Simulation summary

Within HSE06@PBE, a neutral arsenic antisite on the phosphorus site (As_P) (site 1 of 3) in ordered Ga₀.₂₅Al₀.₇₅P₀.₇₅As₀.₂₅ (Pmm2) (32-atom supercell) (remark: doubtful) is found to have a computed widest gap near the Fermi level of 2.099 eV.
Within HSE06, Hg₂Te₃Zn (C2) ((100) biaxial strain ε_∥ = -2%, ordered-cell indexing) is found to have a computed widest gap near the Fermi level of 0.881 eV and a computed gap between filled and empty levels of 0.881 eV.